Calculations on a surface O atom (bonded to 3 Zn, and to Sn of the adsorbate; 0.2 Å above the adsorbate-free surface's top heavy atom) beside the adsorbed product of the step Sn(NMe2)4 → Sn(NMe2)3* + NMe2* on bare (101̄0) facet of hexagonal wurtzite ZnO (areal coverage of 0.75 per square nanometer) with r2SCAN+rVV10 (remark: the product may have lower forms) yield a minimum bond distance r_min(O–Zn) of 2.01 Å, a maximum bond distance r_max(O–Zn) of 2.20 Å and an O(surface)-Sn(adsorbate) bond distance of 2.09 Å.